Calculated properties

oxidation of SiH2F–GeH3 (SiGe model cluster) at the Si–Ge bond by CH3COOOH(aq), microsolvated by 3 additional H2O, c(etchant) = 1 mol/L, oxidation in multiple steps by ωB97M-V/SMD//B3LYP-D4 (remark: this method missed its lab check) => Gibbs free energy of the reactant complex relative to the separated reactants at 25 °C 23.3 kJ/mol, free energy of the adduct intermediate relative to the isolated reactants at 25 °C 38.4 kJ/mol, Gibbs energy of the second transition state relative to the separated reactants (Si-O forms, Ge-O forms, Si-Ge breaks and O-O breaks, 25 °C) 73.2 kJ/mol, Gibbs free energy of the product complex relative to the separated reactants at 25 °C -448.3 kJ/mol
aqueous cleavage of the Ge-Si bond of GeH-Si at a corner of a ten-atom cage cut from silicon and capped with H, as on a (111) face, with Si elsewhere (a cluster model of SiGe) by OH⁻, 3 additional explicit water molecules, 1 M etchant, direct pathway without adduct formation by PBE0-D3(BJ)/SMD//B3LYP-D4 (remark: this method missed its lab check) => Gibbs free energy of the reactant complex relative to the separated reactants at 25 °C 29.8 kJ/mol, Gibbs free energy change from the separated reactants to the bond-cleaved intermediate bearing a new group on the central atom at 25 °C 113.6 kJ/mol, Gibbs free energy change from the isolated reactants to the second transition state (hydrogen transfer) at 25 °C 125.9 kJ/mol, Gibbs free energy of the product complex relative to the separated reactants at 25 °C 60.3 kJ/mol
the aqueous oxidation of the Ge-Ge bond of GeH(GeH3)2-GeH3 (a cluster model of germanium) by peracetic acid, 3 further explicit waters, etchant at 1 mol/L, one-step oxidation by LC-ωPBE-D3(BJ)/SMD//B3LYP-D4 (remark: this method missed its lab check) => Gibbs free energy of the reactant complex relative to the separated reactants at 25 °C 19.1 kJ/mol, Gibbs energy of the transition state relative to the separated reactants (2 Ge-O bonds form, Ge-Ge breaks and O-O breaks, 25 °C) 175.9 kJ/mol, Gibbs free energy of the product complex relative to the separated reactants at 25 °C -325.2 kJ/mol
breaking of the Ge–Cl bond in Ge(OH)3-Cl by aqueous HF2⁻, associative attack at 1 molar etchant, with 3 more water molecules included explicitly by r2SCAN-D4/SMD//B3LYP-D4 (remark: this method missed its lab check) => Gibbs free energy of the reactant complex relative to the separated reactants at 25 °C -5.2 kJ/mol, activation free energy ΔG‡ from the isolated reactants to TS1 at 25 °C (H transfer with formation of the Ge-F bond) 9.0 kJ/mol, free energy of the adduct intermediate relative to the isolated reactants at 25 °C -17.1 kJ/mol, Gibbs free energy change ΔG on going from the separated reactants to the second TS (Ge–Cl scission) at 25 °C -7.8 kJ/mol, Gibbs free energy of the product complex relative to the separated reactants at 25 °C -32.2 kJ/mol
acid hydrolysis of the Hf–O bond in the HfO2 cluster model Hf(OH)2F-OHf(OH)3 by aqueous H3O⁺, with 3 extra water molecules treated explicitly, 1 mol L⁻¹ etchant, via hydrolysis by ωB97M-V/SMD//B3LYP-D4 (remark: this method missed its lab check; includes the metal's uptake of water; the metal may hold too few waters; forms with a further bridge, which can be much lower, were left out) => Gibbs free energy of the reactant complex relative to the separated reactants at 25 °C -145.9 kJ/mol, Gibbs free energy of activation for Hf–O bond cleavage at 25 °C relative to the separated reactants -79.8 kJ/mol, Gibbs free energy of the product complex relative to the separated reactants at 25 °C -98.1 kJ/mol
the aqueous cleavage of the In-N bond of InCl2(H2O)-NH2 (a cluster model of InN) by HF, 3 further explicit waters, etchant at 1 mol/L, a path on which the metal first binds the new group by LC-ωPBE-D3(BJ)/SMD//B3LYP-D4 (remark: this method missed its lab check; includes the metal's uptake of water; the metal may hold too few waters) => Gibbs free energy of the reactant complex relative to the separated reactants at 25 °C -28.5 kJ/mol, G(TS1) − G(separated reactants) for In–F formation at 25 °C 5.7 kJ/mol, ΔG of the intermediate vs. separated reactants (bond intact, new ligand other than H2O on the metal, 25 °C) -32.1 kJ/mol, Gibbs free energy change ΔG on going from the separated reactants to the second TS (In–N scission) at 25 °C 30.2 kJ/mol, Gibbs free energy of the product complex relative to the separated reactants at 25 °C -6.2 kJ/mol
aqueous cleavage of the Si-N bond of Si(NHSiH3)3-NH2 (a cluster model of silicon nitride) by HO2⁻ (keeping its O-O bond), associative attack at 1 molar etchant, with 3 more water molecules included explicitly by ωB97M-V/C-PCM//B3LYP-D4 (remark: this method missed its lab check) => Gibbs free energy of the reactant complex relative to the separated reactants at 25 °C 15.6 kJ/mol, G(TS1) − G(separated reactants) for Si–O formation at 25 °C 53.6 kJ/mol, G(first intermediate, adduct) − G(separated reactants) at 25 °C 31.6 kJ/mol, Gibbs free energy change from the isolated reactants to the second transition state (hydrogen transfer) at 25 °C 57.1 kJ/mol, ΔG of the second intermediate vs. separated reactants (adduct, 25 °C) 15.7 kJ/mol, Gibbs free energy of TS3 (Si-O bond formation) relative to the separated reactants at 25 °C 53.1 kJ/mol
OH⁻-induced Si–O scission of Si(NHSiH3)2(OH)-OSiH3 (SiON cluster model) in water, associative attack at 1 molar etchant, with 3 more water molecules included explicitly by ωB97M-V/SMD//B3LYP-D4 (remark: this method missed its lab check) => Gibbs free energy of the reactant complex relative to the separated reactants at 25 °C -0.8 kJ/mol, G(TS1) − G(separated reactants) for Si–O formation at 25 °C 38.2 kJ/mol, free energy of the adduct intermediate relative to the isolated reactants at 25 °C 1.1 kJ/mol, Gibbs free energy change ΔG on going from the separated reactants to the second TS (Si–O scission) at 25 °C 33.7 kJ/mol, Gibbs free energy of the product complex relative to the separated reactants at 25 °C -4.8 kJ/mol
aqueous cleavage of the Sc-N bond of Sc(OH)2(H2O)-NHSc(OH)2(H2O) (a cluster model of ScN) by H2O2 (keeping its O-O bond), extra explicit waters: 3, etchant: 1 M, path: new group binds to the metal first by ωB97M-V/C-PCM//B3LYP-D4 (remark: this method missed its lab check; includes the metal's uptake of water; the metal may hold too few waters; forms with a further bridge, which can be much lower, were left out) => Gibbs free energy of the reactant complex relative to the separated reactants at 25 °C -63.6 kJ/mol, G(TS1) − G(separated reactants) for Sc–O formation at 25 °C -59.2 kJ/mol, Gibbs energy change at 25 °C from the separated reactants to the first intermediate (bond uncleaved, metal bearing a new group other than water) -85.2 kJ/mol, Gibbs free energy change from the isolated reactants to the second transition state (hydrogen transfer) at 25 °C -76.3 kJ/mol, ΔG(IM2) relative to isolated reactants (bond unbroken, new metal-bound group other than H₂O, T = 25 °C) -96.7 kJ/mol, G(TS3, Sc-N breaking + H transfer) − G(separated reactants) at 25 °C -29.8 kJ/mol
OH⁻-induced splitting of the Si–N bond of the water-solvated silicon nitride cluster Si(NHSiH3)2F-NHSiH3, associative attack at 1 molar etchant, with 3 more water molecules included explicitly by ωB97M-V/C-PCM//B3LYP-D4 (remark: this method missed its lab check) => Gibbs free energy of the reactant complex relative to the separated reactants at 25 °C 27.8 kJ/mol, activation free energy ΔG‡ from the isolated reactants to TS1 at 25 °C (H transfer with formation of the Si-O bond) 48.0 kJ/mol, G(first intermediate, adduct) − G(separated reactants) at 25 °C -18.0 kJ/mol, ΔG of the second intermediate vs. separated reactants (adduct, 25 °C) 18.4 kJ/mol, G(TS3, Si-N breaking + H transfer) − G(separated reactants) at 25 °C 21.1 kJ/mol, Gibbs free energy of the product complex relative to the separated reactants at 25 °C -35.1 kJ/mol
HCl-mediated Al–O bond scission in the Al2O3 model cluster Al(OH)F(H2O)-OAl(OH)2(H2O) in water, via initial addition of the incoming ligand to the metal, 1 M etchant as a preformed complex, 3 added explicit waters by ωB97M-V/SMD//B3LYP-D4 (remark: this method missed its lab check; includes the metal's uptake of water; the metal may hold too few waters; forms with a further bridge, which can be much lower, were left out) => Gibbs free energy of the reactant complex relative to the separated reactants at 25 °C -69.5 kJ/mol, G(TS1) − G(separated reactants) for Al–Cl formation at 25 °C -23.4 kJ/mol, ΔG of the intermediate vs. separated reactants (bond intact, new ligand other than H2O on the metal, 25 °C) -57.5 kJ/mol, Gibbs free energy change ΔG on going from the separated reactants to the second TS (Al–O scission) at 25 °C 4.5 kJ/mol, Gibbs free energy of the product complex relative to the separated reactants at 25 °C -39.7 kJ/mol
H3PO4-mediated Ga–P bond scission in the GaP model cluster GaCl2(H2O)-PH2 in water, extra explicit waters: 3, etchant: 1 M, path: new group binds to the metal first by r2SCAN-D4/SMD//B3LYP-D4 (remark: this method missed its lab check; includes the metal's uptake of water; the metal may hold too few waters) => Gibbs free energy of the reactant complex relative to the separated reactants at 25 °C -0.3 kJ/mol, G(TS1) − G(separated reactants) for Ga–O formation at 25 °C 34.3 kJ/mol, Gibbs energy change at 25 °C from the separated reactants to the first intermediate (bond uncleaved, metal bearing a new group other than water) -24.6 kJ/mol, ΔG‡ of TS2 (2 H transfers) measured from the separated reactants at 25 °C 11.2 kJ/mol, ΔG(IM2) relative to isolated reactants (bond unbroken, new metal-bound group other than H₂O, T = 25 °C) -15.4 kJ/mol, G_rel of the 3rd TS (Ga-P bond-breaking step, T = 25 °C, zero at isolated reactants) 0.5 kJ/mol